When SrPbAl2O6 (Fm-3m) is calculated with DFT-PBEsol, the volume is 10.7 Å³/atom. We ran DFT-r2SCAN on Cd4HgSeTe4 (P1) and found that its volume is 34.0 Å³/atom. We ran PET-OMat-S (machine-learned potential) on Ca4Ag3AuPb8 (I-42m) and found that its volume is 27.2 Å³/atom. When CaGa4 (Fmmm) is calculated with DFT-r2SCAN, the volume is 19.9 Å³/atom. When MgZn3S4 (Cm) is calculated with DFT-r2SCAN, the volume is 20.3 Å³/atom. We ran EAM (force field) on Co2NiPd5 (P2/m) and found that its volume is 13.6 Å³/atom. We ran DFT-HSE06 on CsNaPH (P3m1) and found that its volume is 27.7 Å³/atom. When In4Bi3SbS8 (R-3m) is calculated with DFT-PBEsol, the volume is 24.9 Å³/atom. When Na3AsS4 (Pmn21) is calculated with DFT-HSE06, the volume is 27.2 Å³/atom. When Zn3NiO4 (Cmmm) is calculated with DFT-HSE06 (remark: not the ground state), the volume is 9.6 Å³/atom. When MnFe4Ni (Amm2) is calculated with DFT-r2SCAN (remark: doubtful), the volume is 12.0 Å³/atom. When Ba3RaF8 (Pm-3m) is calculated with DFT-HSE06, the volume is 20.4 Å³/atom.